First-principles data

1. amorphous indium gallium zinc oxide with an atomic ratio of In:Ga:Zn = 3:1:2, O atom (neighbours Zn at 2.07 Å (which has 4 O), In at 2.15 Å (5 O), In at 2.20 Å (5 O), In at 2.25 Å (5 O); 3.34 Å from the defect) at an O vacancy (charge +2; the missing O was bonded to 3 In and 1 Zn; nearest metals Zn at 1.9 Å, In at 1.9 Å, In at 2.6 Å, In at 2.9 Å and In at 3.0 Å): r2SCAN with half a core hole (remark: such values missed their lab check; a learned potential made the glass) ΔE_onset (O K-edge XAS, relative to the same atom without the defect) 0.64 eV, centre-of-gravity shift of the O K-edge absorption spectrum with respect to the same atom in the defect-free cell -0.30 eV
2. amorphous InGaZnO4, O atom (neighbours Ga at 1.92 Å (which has 4 O), Zn at 1.97 Å (4 O), In at 2.13 Å (5 O), Zn at 2.25 Å (5 O); 2.48 Å from the defect) at an O vacancy (charge 0; the missing O was bonded to 3 In and 1 Ga; nearest metals Ga at 1.8 Å, In at 2.0 Å, In at 2.3 Å, In at 2.6 Å and Ga at 3.6 Å): LAK with a full core hole on r2SCAN geometries (remark: such values missed their lab check; a learned potential made the glass; it may ionize in a larger cell) ΔE_onset (O K-edge XAS, relative to the same atom without the defect) -0.66 eV, centre-of-gravity shift of the O K-edge absorption spectrum with respect to the same atom in the defect-free cell -0.22 eV
3. amorphous indium gallium zinc oxide with an atomic ratio of In:Ga:Zn = 1:3:2, O atom (of a hydroxyl; neighbours Zn at 2.04 Å (which has 4 O), In at 2.13 Å (5 O), Zn at 2.36 Å (5 O); H at 0.971 Å; 0.97 Å from the defect) at interstitial H (charge +1; as a hydroxyl; nearest metals Zn at 2.4 Å, Zn at 2.5 Å, In at 2.6 Å, Zn at 2.7 Å and Zn at 3.0 Å): r2SCAN with half a core hole (remark: such values missed their lab check; a learned potential made the glass) ΔE_onset (O K-edge XAS, relative to the same atom without the defect) 1.66 eV, centre-of-gravity shift of the O K-edge absorption spectrum with respect to the same atom in the defect-free cell 0.98 eV
4. amorphous Ga2O3, O atom (neighbours Ga at 1.83 Å (which has 4 O), Ga at 1.92 Å (5 O), Ga at 1.99 Å (3 O); 3.23 Å from the defect) at an O vacancy (charge 0; the missing O was bonded to 3 Ga; nearest metals Ga at 1.6 Å, Ga at 1.6 Å, Ga at 3.0 Å, Ga at 3.1 Å and Ga at 3.8 Å): r2SCAN with a full core hole (remark: such values missed their lab check; a learned potential made the glass) ΔE_onset (O K-edge XAS, relative to the same atom without the defect) -0.54 eV, centre-of-gravity shift of the O K-edge absorption spectrum with respect to the same atom in the defect-free cell -0.01 eV